First-principles data

According to r2SCAN, monoclinic YScIn<sub>2</sub>N<sub>4</sub> [Pm] (+3% biaxial strain in the (001) plane, other dimensions held) has a mean electron mass of 0.20 electron masses. At the revTPSS level, tetragonal Pb<sub>2</sub>HfTiO<sub>6</sub> [P4/mmm] (remark: doubtful) shows a mean electron mass of 0.71 electron masses. According to r2SCAN, tetragonal ordered Hf<sub>0.5</sub>Ti<sub>0.5</sub>O<sub>2</sub> [I-4m2] (-2.4% biaxial strain in the (001) plane) (remark: doubtful) has a mean electron mass of 0.88 electron masses. At the LDA level, zircon-type ScPO4 [I41/amd] (+0.5% biaxial strain in the (001) plane) (remark: doubtful) shows a mean electron mass of 2.09 electron masses. According to PBEsol, tetragonal PZO [I4/m] (on the lattice of PbTiO3) has a mean electron mass of 0.32 electron masses. At the GLLB-SC level, orthorhombic AlB<sub>3</sub>N<sub>4</sub> [Pmm2] (at 3 GPa) shows a mean electron mass of 0.79 electron masses. At the r2SCAN level, LuInSi2O7 [C2] shows a mean electron mass of 0.46 electron masses. According to GFN1-xTB (tight binding), monoclinic ordered MoSe<sub>1.25</sub>S<sub>0.75</sub> [Cm] (+1% uniaxial strain along [010]) (remark: doubtful) has a mean electron mass of 0.92 electron masses. According to PBE, Ca2ScNbO6 [P4/mmm] (remark: doubtful) has a mean electron mass of 0.43 electron masses. According to GLLB-SC, orthorhombic ordered Sn<sub>0.75</sub>Si<sub>0.25</sub>O<sub>2</sub> [Cmmm] (+3% biaxial strain in the (100) plane) has a mean electron mass of 0.24 electron masses. At the r2SCAN level, orthorhombic MgZnSn<sub>4</sub>O<sub>10</sub> [Amm2] shows a mean electron mass of 0.27 electron masses. At the GLLB-SC level, YAlO3 [Imma] (+2% biaxial strain in the (001) plane, other dimensions held) shows a mean electron mass of 0.87 electron masses. At the vdW-DF2 level, monoclinic YLuSi<sub>2</sub>O<sub>7</sub> [C2] (-0.8% biaxial strain in the (001) plane) shows a mean electron mass of 0.51 electron masses. At the WC level, orthorhombic scandium tantalate [Cmmm] (remark: doubtful) shows a mean electron mass of 0.82 electron masses. According to r2SCAN, triclinic SnSiGe<sub>2</sub>O<sub>8</sub> [P-1] (-0.5% biaxial strain in the (001) plane) has a mean electron mass of 0.29 electron masses. According to PBEsol, B1 sodium bromide has a mean electron mass of 0.31 electron masses. At the PBE level, monoclinic Si<sub>2</sub>CO<sub>6</sub> [C2] (+1% uniaxial strain along [010]) shows a mean electron mass of 0.53 electron masses. According to PBE, Mg2Cd3ZnTe6 [C222] (+0.5% uniaxial strain along [100]) has a mean electron mass of 0.10 electron masses. According to PBEsol, NaLaHfTiO6 [F-43m] (remark: doubtful) has a mean electron mass of 0.60 electron masses. According to PBEsol, tetragonal Li<sub>2</sub>HfWO<sub>6</sub> [P4/m] (remark: doubtful) has a mean electron mass of 0.64 electron masses. At the PBE level, delafossite LuAgO<sub>2</sub> shows a mean electron mass of 0.50 electron masses. According to PBE, triclinic ScGa<sub>2</sub>Al<sub>2</sub>N<sub>5</sub> [P-1] has a mean electron mass of 0.50 electron masses. According to PBEsol+D3, rhombohedral BiInSe<sub>2</sub>Te [R3m] has a mean electron mass of 0.15 electron masses. At the LDA level, cubic zirconium oxysulfide [F-43m] shows a mean electron mass of 0.43 electron masses. At the r2SCAN level, PbCd5S2Se4 [Cm] (+1.5% uniaxial strain along [010], other dimensions held) shows a mean electron mass of 0.22 electron masses. At the PBE+D3(BJ) level, monoclinic ordered WSe<sub>0.25</sub>S<sub>1.75</sub> [Cm] (remark: doubtful) shows a mean electron mass of 0.50 electron masses. At the r2SCAN level, monoclinic MgSnGe<sub>2</sub>N<sub>4</sub> [Cm] (at 5 GPa) shows a mean electron mass of 0.61 electron masses. At the WC level, monoclinic In<sub>2</sub>ScAlN<sub>4</sub> [Cm] (+2% uniaxial strain along [100], other dimensions held) shows a mean electron mass of 0.18 electron masses. According to PBEsol, tetragonal Rb<sub>2</sub>BaZnF<sub>6</sub> [P4/mmm] has a mean electron mass of 0.56 electron masses. According to r2SCAN, Zn8S5Se3 [P3m1] (-2% biaxial strain in the (0001) plane) has a mean electron mass of 0.17 electron masses. In experiments on AlAs (F-43m), the electron mass is 0.71 m_e (zinc blende, density-of-states). According to MS2, aluminum arsenide has a mean electron mass of 0.32 electron masses. According to LDA, rhombohedral Pb<sub>2</sub>ZrSnO<sub>6</sub> [R3m] (+0.8% biaxial strain in the (0001) plane) has a mean electron mass of 0.34 electron masses.